formula	symmetry	case	method	surface energy [J/m2]
CrMnFeC	Pna21	(201) surface	r²SCAN	2.38